RPBE//rev-vdW-DF2 run on the reaction Ru(EtCp)2* → Ru(cyclo[C(CHCH3)CHCHCHCH])(EtCp)* + H* on Ru(0001) precovered with 0.6 (EtCp) per nm², 1.59 nm² cell (remark: the reactant is unbound in this method, so this means little) finished: intrinsic activation energy of the surface step, from the adsorbed reactant = 0.89 eV
optB88-vdW//rev-vdW-DF2 run on decomposition of surface-bound N₂ to 2 surface-bound nitrogen atoms on the Mo(321) facet (remark: the same calculation in rev-vdW-DF2 missed its lab check) finished: intrinsic activation energy of the surface step, from the adsorbed reactant = 0.21 eV, ETS − E(gas-phase reactant) = -1.58 eV